| crystal | case | functional | remark | result |
|---|---|---|---|---|
| B–Ni pair (neutral atoms, isolated) | lowest unrestricted SCF solution located | scalar-relativistic CCSD(T) | unlike r2SCAN's | difference between the numbers of majority- and minority-spin electrons at 0.2 Å 1; difference between the numbers of majority- and minority-spin electrons at 0.25 Å 1; difference between the numbers of majority- and minority-spin electrons at 0.3 Å 1; difference between the numbers of majority- and minority-spin electrons at 0.35 Å 1; difference between the numbers of majority- and minority-spin electrons at 0.4 Å 1 |
| Co–La pair (neutral atoms, isolated) | lowest unrestricted SCF solution located | scalar-relativistic r2SCAN | - | difference between the numbers of majority- and minority-spin electrons at 0.3 Å 0.00; difference between the numbers of majority- and minority-spin electrons at 0.35 Å 0.00; difference between the numbers of majority- and minority-spin electrons at 0.4 Å 0.00; difference between the numbers of majority- and minority-spin electrons at 0.45 Å 4; difference between the numbers of majority- and minority-spin electrons at 0.5 Å 4; difference between the numbers of majority- and minority-spin electrons at 0.7 Å 2 |
| Se–Ta pair (neutral atoms, isolated) | lowest unrestricted SCF solution located | scalar-relativistic Hartree-Fock | unlike r2SCAN's | difference between the numbers of majority- and minority-spin electrons at 1.2 Å 5; difference between the numbers of majority- and minority-spin electrons at 1.3 Å 5; difference between the numbers of majority- and minority-spin electrons at 1.5 Å 3; difference between the numbers of majority- and minority-spin electrons at 1.6 Å 3; difference between the numbers of majority- and minority-spin electrons at 1.8 Å 3; difference between the numbers of majority- and minority-spin electrons at 2 Å 3 |
| K–Sr pair (neutral atoms, isolated) | lowest unrestricted SCF solution located | scalar-relativistic r2SCAN | spin-contaminated, so the true ground state's may differ | difference between the numbers of majority- and minority-spin electrons at 0.9 Å 1 |